Computed values

PbZnF6 (lead zinc fluoride) (R-3), (01-12)-oriented surface
functional: the study of adsorption in HSE06+D4 (starting from r2SCAN's structures)
CO adsorption energy (HSE06+D4): -0.45 eV

Sc3Os3GeSi2 (P-62m)
functional: r2SCAN meta-GGA
V/N: 15.7 Å³ per atom

Si: the Si(001) surface with 3 N and 2 O added, structure fdc84d
functional: r2SCAN meta-GGA
energy change from the start: -5.67 eV

intermetallic VCo2Zn (Fm-3m)
functional: r2SCAN meta-GGA
magnetization M: 0.00 Bohr magnetons per atom